SiH(ads) on Mo(321), simulation cell of 1.11 nm² in the surface plane | rev-vdW-DF2 | adsorbate formation energy averaged over the layer, 11.7 nm⁻², with chemical potentials set by SiH4(g) and H2(g): -1.39 eV | adsorbate formation energy averaged over the layer, 12.6 nm⁻², with chemical potentials set by SiH4(g) and H2(g): -1.31 eV
CH3O overlayer on C54 TiSi2(131) (mixed Si/Ti termination, a < b < c), simulation cell of 1.11 nm² in the surface plane | RPBE//rev-vdW-DF2 (remark: not checked against measurements) | E_f/adsorbate (mean) at 0.9 per nm², gas references CH4, H2O and H2: -0.09 eV | E_f/adsorbate (mean) at 2.7 per nm², gas references CH4, H2O and H2: -0.08 eV | E_f/adsorbate (mean) at 5.4 per nm², gas references CH4, H2O and H2: 0.43 eV | E_f/adsorbate (mean) at 6.3 per nm², gas references CH4, H2O and H2: 0.56 eV | E_f/adsorbate (mean) at 9.0 per nm², gas references CH4, H2O and H2: 0.90 eV | E_f/adsorbate (mean) at 10.0 per nm², gas references CH4, H2O and H2: 1.16 eV
C5H4Me adsorbate layer on the (111) facet of Rh, simulation cell of 1.57 nm² in the surface plane | optB88-vdW//rev-vdW-DF2 (remark: not checked against measurements) | adsorbate formation energy averaged over the layer, 0.6 nm⁻², with chemical potentials set by CH4(g) and H2(g): 4.05 eV | adsorbate formation energy averaged over the layer, 1.3 nm⁻², with chemical potentials set by CH4(g) and H2(g): 4.12 eV | adsorbate formation energy averaged over the layer, 1.9 nm⁻², with chemical potentials set by CH4(g) and H2(g): 4.17 eV | adsorbate formation energy averaged over the layer, 2.5 nm⁻², with chemical potentials set by CH4(g) and H2(g): 4.23 eV | adsorbate formation energy averaged over the layer, 3.2 nm⁻², with chemical potentials set by CH4(g) and H2(g): 4.86 eV
atomic F adlayer on Co/Si-terminated CoSi2(110), simulation cell of 1.21 nm² in the surface plane | RPBE//rev-vdW-DF2 (remark: not checked against measurements; the surface itself rearranges) | average formation energy per adsorbate with respect to F2 gas, 9.9 adsorbates/nm²: -3.48 eV | average formation energy per adsorbate with respect to F2 gas, 13.2 adsorbates/nm²: -3.38 eV
acetylacetonate adsorbates on ruthenium (10-15), 1.35 nm² cell, acac: acetylacetonate | optB88-vdW//rev-vdW-DF2 (remark: not checked against measurements; a forced packing, past saturation) | E_f/adsorbate (mean) at 5.2 per nm², gas references CH4, H2O and H2: 4.39 eV
Si-terminated hexagonal MoSi2(10-11) surface with a layer of adsorbed N atoms, simulation cell of 1.07 nm² in the surface plane | optB88-vdW//rev-vdW-DF2 (remark: not checked against measurements; lies above a mixture of thinner and denser layers in rev-vdW-DF2) | average formation energy per adsorbate with respect to N2 gas, 3.7 adsorbates/nm²: -0.74 eV
adlayer of acac on Ni/Si-terminated NiSi(010) (axes b < a < c), 1.73 nm² cell, acac: acetylacetonate | RPBE//rev-vdW-DF2 (remark: not checked against measurements) | E_f/adsorbate (mean) at 0.6 per nm², gas references CH4, H2O and H2: 4.84 eV | E_f/adsorbate (mean) at 1.2 per nm², gas references CH4, H2O and H2: 4.92 eV | E_f/adsorbate (mean) at 1.7 per nm², gas references CH4, H2O and H2: 5.10 eV | E_f/adsorbate (mean) at 2.3 per nm², gas references CH4, H2O and H2: 5.29 eV | E_f/adsorbate (mean) at 2.9 per nm², gas references CH4, H2O and H2: 5.66 eV | E_f/adsorbate (mean) at 3.5 per nm², gas references CH4, H2O and H2: 6.16 eV
C5H5 adsorbed on Ir(111), simulation cell of 1.03 nm² in the surface plane | optB88-vdW//rev-vdW-DF2 (remark: not checked against measurements) | adsorbate formation energy averaged over the layer, 1.0 nm⁻², with chemical potentials set by CH4(g) and H2(g): 3.82 eV | adsorbate formation energy averaged over the layer, 1.9 nm⁻², with chemical potentials set by CH4(g) and H2(g): 3.96 eV | adsorbate formation energy averaged over the layer, 2.9 nm⁻², with chemical potentials set by CH4(g) and H2(g): 4.14 eV | adsorbate formation energy averaged over the layer, 3.9 nm⁻², with chemical potentials set by CH4(g) and H2(g): 4.55 eV
overlayer of Cl atoms on ε-TaN(10-11) (N termination), simulation cell of 1.12 nm² in the surface plane | r2SCAN+rVV10//rev-vdW-DF2 (remark: not checked against measurements) | average formation energy per adsorbate with respect to Cl2 gas, 0.9 adsorbates/nm²: -3.65 eV | average formation energy per adsorbate with respect to Cl2 gas, 3.6 adsorbates/nm²: -3.65 eV | average formation energy per adsorbate with respect to Cl2 gas, 5.4 adsorbates/nm²: -3.27 eV | average formation energy per adsorbate with respect to Cl2 gas, 7.1 adsorbates/nm²: -3.06 eV | average formation energy per adsorbate with respect to Cl2 gas, 8.0 adsorbates/nm²: -2.86 eV | average formation energy per adsorbate with respect to Cl2 gas, 8.9 adsorbates/nm²: -2.72 eV
an adlayer of CN on Si/Ti-terminated Ti5Si3(0001), 1.44 nm² cell | r2SCAN+rVV10//rev-vdW-DF2 (remark: not checked against measurements; run without spin, with rev-vdW-DF2's change with spin added; the program warned about an electronic state) | E_f/adsorbate (mean) at 0.7 per nm², gas references CH4, NH3 and H2: 0.47 eV | E_f/adsorbate (mean) at 2.8 per nm², gas references CH4, NH3 and H2: 1.02 eV | E_f/adsorbate (mean) at 3.5 per nm², gas references CH4, NH3 and H2: 1.32 eV | E_f/adsorbate (mean) at 4.2 per nm², gas references CH4, NH3 and H2: 1.52 eV